We ran r2SCAN on Co2ZnB (C2/m) and found that its orbital-resolved DOS at EF for Co 3d (eV⁻¹ per Co atom) is 0.87, its orbital-resolved DOS at EF for Zn 3d (eV⁻¹ per Zn atom) is 0.013 and its orbital-resolved DOS at EF for B 2p (eV⁻¹ per B atom) is 0.14. We ran r²SCAN+rVV10 shifted to the HSE06 gap on C9H10O3 (P21) and found that its threshold energy for direct absorption of 1 per micrometer is 4.63 eV, its calculated absorption threshold measured from the band-gap energy is 0.07 eV, its threshold energy for direct absorption of 10 per micrometer is 5.09 eV, its absorption coefficient at 589 nm from direct transitions is 0.00 per μm and its photovoltaic efficiency limit of a 0.5 μm film from direct optical transitions is 0.0 %. When MnVSb2O8 (Cmmm, No. 65) is calculated with r²SCAN+U, the paramagnetic Curie temperature θp is -94 K. When AgAu2Sn8 (C2/m, No. 12) is calculated with r2SCAN, the V/N is 25.0 Å^3/atom. When TlAgMn2Br8 (P-3, No. 147) is calculated with HSE06, the calculated direct gap Eg^dir is 0.41 eV. We ran r2SCAN on ZrTiRh (P4/nmm, No. 129) and found that its D(EF) is 0.60 per eV per atom. When Ni2Pt2Zn3 (C2/m) is calculated with r2SCAN, the mean atoms-in-molecules (AIM) basin volume for Ni is 11.5 Å^3, the mean atoms-in-molecules (AIM) basin volume for Pt is 18.1 Å^3 and the mean atoms-in-molecules (AIM) basin volume for Zn is 10.6 Å^3. We ran r2SCAN on Ag2FeGeS4 (I-4, No. 82) and found that its me* (DOS) is 1.7 m_e, its effective DOS Nc (T = 300 K) is 5.6e+19 cm⁻³, its splitting between the lowest CB and the next like-spin CB is 0.41 eV, its effective mass of holes is 2.9 m_e, its mh* (DOS) is 4.2 m_e and its effective density of states at the valence band edge at 300 K is 2.2e+20 cm⁻³. When Ca3Pd5Ga2 (P4/mbm, No. 127) is calculated with r2SCAN, the spectral width of the hyperbolic regime is 0.00 eV and the avg. Im ε_inter for λ from 800 to 2500 nm is 39. We ran HSE06 on BaFeAm2S5 (I4/mcm, No. 140) and found that its calculated band gap in one spin channel is 3.32 eV. We ran HSE06 on CaCo2PtSi2 (Imma, No. 74) and found that its calculated band gap is 0.00 eV. We ran r2SCAN on LaIr2Ga2 (P4/nmm, No. 129) and found that its calculated band gap is 0.00 eV. We ran r2SCAN on Y5Al (C2/m, No. 12) and found that its rigidity modulus is 28.1 GPa, its Young's modulus (Y) is 69.8 GPa, its Poisson's ratio ν is 0.24, its D_calc is 4.30 g/cm^3, its hydrostatic bulk modulus is 44.4 GPa and its universal anisotropy index A^U is 1.0. When SrMgZn2O4 (I-42m, No. 121) is calculated with r2SCAN, the me* (DOS) is 0.28 m_e, the effective DOS Nc (T = 300 K) is 3.8e+18 cm⁻³, the splitting between the lowest and second-lowest conduction bands is 3.57 eV, the effective mass of holes is 2.3 m_e, the mh* (DOS) is 6.2 m_e and the effective density of states at the valence band edge at 300 K is 3.9e+20 cm⁻³. We ran r²SCAN shifted to the HSE06 gap on RbAc(SO4)2 (P-1) and found that its threshold energy for direct absorption of 1 per micrometer is 8.35 eV, its calculated absorption threshold measured from the band-gap energy is 0.58 eV, its threshold energy for direct absorption of 10 per micrometer is 8.55 eV, its absorption coefficient at 589 nm from direct transitions is 0.00 per μm and its photovoltaic efficiency limit of a 0.5 μm film from direct optical transitions is 0.0 %. We ran r²SCAN+rVV10 on BaPaBr6 (C2/m, No. 12) and found that its mean atoms-in-molecules (AIM) basin volume for Ba is 29.3 Å^3, its mean atoms-in-molecules (AIM) basin volume for Pa is 20.7 Å^3 and its mean atoms-in-molecules (AIM) basin volume for Br is 41.9 Å^3. We ran r²SCAN+U on VMo2O6 (P4_2/mnm, No. 136) and found that its Mo quadrupolar coupling constant CQ (absolute value) is 5.95 MHz and its highest ν_NQR(Mo) is 1.61 MHz. We ran r2SCAN on Cr5MnCo6 (Cmmm, No. 65) and found that its magnetization is 1.63 T and its spin polarization ratio at the Fermi level is 82 %. When BaAg5Sn2 (Immm) is calculated with r2SCAN, the E_form is -0.17 eV per atom. We ran r2SCAN on CaCuZn (Imm2) and found that its V/N is 19.4 Å^3/atom. We ran r²SCAN+rVV10 on Cs2MgTe2 (Ibam) and found that its energy spacing of the two uppermost valence bands is 0.14 eV. When LaMg4Pd2 (P42/mnm) is calculated with r2SCAN, the orbital-resolved DOS at EF for La 5d (eV⁻¹ per La atom) is 1.29, the orbital-resolved DOS at EF for La 4f (eV⁻¹ per La atom) is 0.094 and the orbital-resolved DOS at EF for Pd 4d (eV⁻¹ per Pd atom) is 0.12. We ran r²SCAN+rVV10 on RbSnSbTe3 (P2_1/m, No. 11) and found that its E_form is -0.50 eV per atom. When Rb3Nd2PmS6 (C2/m, No. 12) is calculated with r²SCAN+rVV10 shifted to the HSE06 gap, the index of refraction at 589 nm for light polarized perpendicular to the ab-plane is 2.18, the RI at 589 nm (along a) is 2.31 and the b-axis refractive index at 589 nm is 2.31.